First-principles data

crystal  symmetry  case  functional  remark  result
Ta_W defect in freestanding single-layer 2H-WS2 at +2% biaxial strain  -  -  r²SCAN+rVV10  a lower bound, as the guest's own compounds aren't counted; not checked against measurements  formation energy when neutral (W-rich, with Ta from bcc Ta) -0.91 eV; formation energy when neutral (S-rich, with Ta from bcc Ta) -3.42 eV
adsorbate-free Al(111) surface  -  ordered monolayer of the carboxylic acid C12H24O3 (R-COOH → RCOO* + ½ H2, R = 11-hydroxyundecyl)  r²SCAN+rVV10 on rev-vdW-DF2 geometries  not checked against measurements; a thicker slab binds a little more weakly; a small difference, which magnifies errors  reaction energy per added molecule (on going from 3.63 to 4.15 per nm², negative if favourable) -2.5 eV; reaction energy per added molecule (on going from 4.15 to 4.84 per nm², negative if favourable) -3.0 eV
amorphous In-Zn mixed oxide with a molar In-to-Zn ratio of 1:2  -  O atom (bonded to 1 In and 2 Zn; 1.42 Å from the defect) at interstitial H (charge +1; as a hydroxyl; nearest metals Zn at 2.4 Å, Zn at 2.4 Å, Zn at 2.5 Å, Zn at 2.6 Å and In at 2.6 Å)  LAK on r²SCAN geometries  such values missed their lab check; a learned potential made the glass  quadrupole coupling C_Q of ¹⁷O 2.18 MHz
NiCl adsorbed on Si-terminated NiSi2(111) precovered with 3.5 N(CH3)2 per nm²  -  1.15 nm² cell  rev-vdW-DF2  this method missed its lab check on clean surfaces  formation energy (against Ni(s), HCl(g) and H2(g)) -1.30 eV; change in adsorption energy from the clean surface (positive if weaker) 0.05 eV
Si2N2O in the amorphous state  -  reaction Si-N + H2S → Si-SH + H-N of one molecule with one Si-N bond, site picked for a low transition state and a low product: 1.87 Å bond, attacked Si coordinated by 1 O and 3 N, leaving N coordinated by 3 Si at 89°, 153° to the bond  r²SCAN on r²SCAN+rVV10 geometries  barely checked against measurements; a learned potential made the glass; probably about 0.2 eV too low, to judge by coupled cluster on molecules; a higher saddle may lie on the way  transition-state energy (relative to the free gas and the empty glass) 1.89 eV; activation barrier (from the molecule's lowest state beside the bond) 1.07 eV
second intermediate in the aqueous cleavage of the Ge-O bond of Ge(OH)3-OSiH3 (a cluster model of SiGe's oxide) by HF  -  2 further explicit waters, etchant at 1 mol/L, associative path; at this point: adduct  ωB97M-V/SMD//B3LYP-D4  -  Ge-O Wiberg bond order (bond to the leaving group) 0.39; intrinsic atomic orbital charge on the central Ge 1.78 e; intrinsic atomic orbital charge on the leaving O -0.84 e; Ge-F Wiberg bond order (new bond) 0.52
amorphous In-Ga mixed oxide with a molar In-to-Ga ratio of 1:1  -  Ga atom (neighbours O at 1.85, 1.85, 1.93 and 1.96 Å; nearest metal In at 3.05 Å; 1.97 Å from the defect) at an O vacancy with one H 3.2 Å away (charge 0; as H on metal; the missing O was bonded to 1 In and 2 Ga; the metals nearest to the vacant site are In at 1.6 Å, Ga at 2.0 Å, Ga at 2.7 Å, Ga at 3.5 Å and In at 3.7 Å)  DFT-r2SCAN  a learned potential made the glass; this form is never the stable one in HSE06  net s spin on the atom (in its PAW sphere) 0.006 electrons; net p spin on the atom (in its PAW sphere) 0.019 electrons; net d spin on the atom (in its PAW sphere) 0.012 electrons
Si0.5Ge0.5(100) surface with every dimer capped by OH at Si and H at Ge, on alternating sides of the row  -  reaction O-H* + AlMe3 → O-AlMe2* + CH4 (first ligand exchange), surface supercell of 1.22 nm²  ωB97M-V//r²SCAN+rVV10  r2SCAN+rVV10 missed its lab check on barriers; one random arrangement of the alloy  activation barrier (from the adsorbed state) 0.75 eV; transition-state energy (relative to the separated reactants) -0.67 eV; reverse barrier (from the adsorbed products) 1.64 eV
SiO2 glass of ordinary density modelled by the bond-switching method  -  one HF molecule, at one cell's bottleneck, in a ring of 7 Si and 7 O atoms, centred 2.41 Å from the nearest atom of the undisturbed glass, closest contact H to O 1.66 Å  transition-state theory on r²SCAN+rVV10  not checked against measurements; the glass is a bond-switching model; uncertain by an order of magnitude or more; a real film may be far more permeable  log10 of the permeability in mol/(m s Pa) (that cell's, dilute gas, 200 °C) -13.5; log10 of the permeability in mol/(m s Pa) (that cell's, dilute gas, 400 °C) -13.9; log10 of the permeability in mol/(m s Pa) (that cell's, dilute gas, 900 °C) -14.2
CO2 on defective single-layer MoS2 (unsupported), with 1 in 16 S sites of the top S layer vacant  -  adsorbed without dissociation, 0.72/nm²  r²SCAN+rVV10  -  deformation energy of the surface 0.00 eV; deformation energy of the adsorbate 0.00 eV; interaction energy of the deformed adsorbate and surface -0.21 eV; nonlocal dispersion term of the adsorption energy -0.14 eV; zero-point energy change on adsorption 0.01 eV; highest harmonic wavenumber of the adsorbate 2403 cm-1
GeS2 in the amorphous state  -  one CO molecule, guest at the saddle point, in the migration bottleneck of one glass model, centred 2.46 Å from the nearest atom before gas insertion, tightest contact O to S 3.00 Å  r²SCAN+rVV10  a learned potential made the glass  Bader charge of the molecule -0.04 e; bond length in the molecule 1.136 Å; largest displacement of an atom of the glass 0.77 Å; strain energy of the glass 0.33 eV
unpassivated germanium (100) in the p(2×2) tilted-dimer structure  -  Si atom (in C4H13N2Si; bonded to H and 2 N, and to Ge of the surface) of the adsorbed product of the step SiH(NMe2)3 → SiH(NMe2)2* + NMe2*, areal coverage of 0.78 per square nanometer  PBEsol ΔSCF on r²SCAN+rVV10 geometries  its lab check passed, but had no case like this; the product may have lower forms  core-level Si 2p3/2 binding energy (from the vacuum level of the adsorbate-free surface, calibrated to one measured line) 105.71 eV
the aqueous cleavage of the Si-Ge bond of Si(GeH3)(OH)2-GeH3 (a cluster model of SiGe) by OH⁻  -  4 further explicit waters, etchant at 1 mol/L, associative path  ωB97M-V/C-PCM//B3LYP-D4  this method missed its lab check; the change with temperature is unreliable; ωB97M-V's barriers for Ge and SiGe are far above those from measured etch rates  log10 of the Eyring rate per bond in s⁻¹ (80 °C, 1 mol/L of etchant) 5.3
AlN(0001), with three F for every four top Al atoms  -  intact adsorbed Hf(NMe2)4, coverage 1.00 per nm²  r²SCAN on r²SCAN+rVV10 geometries  the slab has an unscreened polarization field; partly dissociated, with a bond stretched by over 18%; a bond of the surface opens  shift of the vacuum level by the adsorbate (relative to the adsorbate-free surface) -1.10 eV
hydroxylated (0001) surface of hexagonal La2O3 with 10.0 OH groups per square nanometer  -  band of the bend of OH bonded to two La (mixed with the bend of OH bonded to three La; the 3rd highest in wavenumber of 3 such; one mode per cell) at the reacting site before the step O-H* + HfCl4 → O-HfCl3* + HCl, simulation cell of 1.2 nm²  rev-vdW-DF2  not checked against measurements; one of several forms of this termination  infrared intensity (per cell, field normal to the surface) 4.3 km/mol
surface obtained by adding 13.5 F atoms per nm² to pristine Si(100) with tilted dimers in p(2×2) order  -  one impact of a neutral 25 eV He atom, normal incidence, impact parameters 0.72 Å to F (1.0 Å above the surface) and 1.81 Å to Si (0.2 Å below), slab at 0 K, depth measured from the topmost host atom, positive inward  r²SCAN molecular dynamics  one trajectory, not a mean  kinetic energy of the slab (at 77.1 fs) 6.47 eV; kinetic energy of the slab (at 118.8 fs) 6.36 eV; kinetic energy of the slab (at 242.7 fs) 8.02 eV
ordered Ga0.25Al0.75P  P-43m  substitutional hafnium on the gallium site, ordered phase of the alloy  r²SCAN with HSE06 band edges  a further charge may be stable; this method missed its lab check  highest stable charge 1 e; lowest stable charge 0.00 e
amorphous In-Ga mixed oxide with a molar In-to-Ga ratio of 1:5  -  In atom (bonded to 6 O; 3.63 Å from the defect) at an O vacancy holding one H (charge +1; as H on metal; the missing O was bonded to 1 In and 2 Ga; nearest metals Ga at 1.7 Å, Ga at 1.8 Å, In at 2.6 Å, Ga at 3.3 Å and In at 3.7 Å)  DFT-r2SCAN  such values missed their lab check, which had only other elements; a learned potential made the glass; the sign means little, as η is near 1  quadrupole coupling C_Q of ¹¹⁵In -186 MHz; field-gradient asymmetry η 0.94
Ge–Si bond oxidation by aqueous H2O2/HCl in the GeH(SiH3)(OH)-SiH3 cluster model of SiGe  -  3 extra waters included explicitly, relative to the preassociated etchant at 1 M, multistep oxidation path  LC-ωPBE-D3(BJ)/SMD//B3LYP-D4  this method missed its lab check  Gibbs energy of the reactant complex relative to the separated reactants (25 °C) 10.4 kJ/mol; Gibbs energy of the first transition state relative to the separated reactants (Si-O forms and 2 H transfers, 25 °C) 84.4 kJ/mol; Gibbs energy of the first intermediate relative to the separated reactants (with the bond whole, 25 °C) 72.5 kJ/mol; Gibbs energy of the second transition state relative to the separated reactants (Ge-Si breaks, 25 °C) 107.6 kJ/mol; Gibbs energy of the second intermediate relative to the separated reactants (with the bond broken and nothing in its place, 25 °C) 73.8 kJ/mol; Gibbs energy of the third transition state relative to the separated reactants (Ge-O forms, O-O breaks and H transfer, 25 °C) 116.1 kJ/mol
Rh(cyclo-CCHCHCHCH)* → Rh* + cyclo-CCHCHCHCH* on Rh(100)  -  -  harmonic transition-state theory on RPBE//rev-vdW-DF2  an adsorbate's ring lies on the surface, and has nearly left its metal; the saddle has no imaginary mode on a rigid slab  log10 of the forward rate constant in s⁻¹ (200 °C) 7.4; log10 of the forward rate constant in s⁻¹ (300 °C) 8.3; log10 of the forward rate constant in s⁻¹ (400 °C) 8.9
AlN (wurtzite), Be content 8.33% and Ti content 8.33% of cation sites  -  0 GPa, one Al40Be4Ti4N48 quasirandom supercell, lowest of the unconstrained ferroelectric switching paths found, 48 formula units  HSE06 on r²SCAN+rVV10 geometries  not checked against measurements  switching barrier 71.8 meV per formula unit
in-plane migration of the substitutional Mg plus Ni-site vacancy pair along the Σ3 (112)[1-10] symmetric tilt boundary of NiAl with the CsCl structure  -  -  RPBE  not checked against measurements; may depend on the cell's width  segregation energy from the same defect in bulk NiAl (negative if bound) -0.58 eV
rutile GeO2  P42/mnm  Nb on Ge's site, in its lowest form at each charge  DFT-HSE06  the supercell may bias an open shell's anisotropy; not checked against measurements  slope of the formation energy with tensile biaxial strain in the (001) plane (charge 0) -86 meV/%; slope of the formation energy with tensile strain under uniaxial stress along [100] (charge 0) -24 meV/%
VN(001)/P4mm-KNbO3(001)/VN(001) capacitor under short-circuit boundary conditions  -  16 cation planes thick, ending in NbO2 below and KO above, rock-salt VN strained to fit the film, started as one domain, polarized away from the top interface  r²SCAN+rVV10  not checked against measurements; carriers spilled into the film in r2SCAN+rVV10, so barriers and fields reflect a pinned band edge, not the interface  out-of-plane polarization in the film's middle as a share of the bulk's 98 %
diffusion of the interstitial N along the (114)[1-10] symmetric tilt grain boundary in C11b MoSi2  -  -  DFT-PBEsol  not checked against measurements  migration barrier (along [1-10]) 1.38 eV; migration barrier (along [22-1]) 1.38 eV; migration barrier in the easiest direction minus the bulk's 0.44 eV; migration barrier in the easiest direction minus the bulk's, plus the segregation energy -1.80 eV
ordered In0.25Al0.75P  P-43m  silicon interstitial, ordered phase of the alloy  r²SCAN with HSE06 band edges  a lower state may be missing; a charge may not be stable; the host's gap may be too narrow  transition level above valence band (-1/-2) 2.39 eV; transition level below conduction band (-1/-2) 0.01 eV
bare Ir(111)  -  ordered monolayer of the amine C4H11N (R-NH2 → RNH2*, R = butyl), 5.24 molecules per nm², 1 per cell  optB88-vdW on rev-vdW-DF2 geometries  this kind of calculation missed its lab check; such changes were mostly too negative; noisy by about 0.05 eV  change in work function on coating -3.63 eV
strontium and tungsten co-doped ZrO2, monoclinic P21/c polymorph, 6.25% and 6.25% of cation sites respectively  -  unstressed, disorder represented by a single Zr28Sr2W2O64 quasirandom cell  DFT (LDA)  not checked against measurements  calculated band gap (counting any defect levels) 2.54 eV
ferroelectric orthorhombic HfO2  -  complex formed by substitutional silicon on the hafnium site and substitutional tantalum on the hafnium site, global-minimum configuration found for each charge state  DFT-r2SCAN  the supercell may bias an open shell's anisotropy; not checked against measurements  lowest principal value of the elastic dipole (positive if it expands the crystal) (charge -2, Fermi level at the valence band top) 1.6 eV; middle principal value of the elastic dipole (positive if it expands the crystal) (charge -2, Fermi level at the valence band top) 7.9 eV; highest principal value of the elastic dipole (positive if it expands the crystal) (charge -2, Fermi level at the valence band top) 14.3 eV
Cl on O's site in amorphous In-Ga oxide (In:Ga = 1:2)  -  at an O site originally bonded to Ga at 1.82 Å, In at 2.10 Å, In at 2.21 Å  DFT-r2SCAN  a learned potential made the glass; not checked against measurements; one site in one model  Fermi level, counted upwards from the conduction band minimum, at which the ion takes two electrons and parts into a neutral O vacancy and a distant ion (charge +1) 0.92 eV
In-Ga-Zn oxide (amorphous, 2:1:3 metal atomic ratio)  -  O atom (bonded to 1 In, 1 Ga and 1 Zn at 1.81 to 2.16 Å), melt-quench model no. 5, without defects  DFT-r2SCAN  such values missed their lab check; a learned potential made the glass  quadrupole coupling C_Q of ¹⁷O 4.13 MHz; field-gradient asymmetry η 0.89
clean RuO2(110)  -  ordered monolayer of the sulfonic acid C6H6O3S (R-SO3H → RSO3* + H*, R = phenyl, H* on a surface anion), areal density 2.55 nm⁻², 1-molecule supercell  r²SCAN+rVV10 on rev-vdW-DF2 geometries  not checked against measurements; r2SCAN+rVV10's magnetism here may be an artefact; without spin, though the layer may be magnetic  reaction energy per molecule (from the uncoated surface and the gas, negative if favourable) -3.67 eV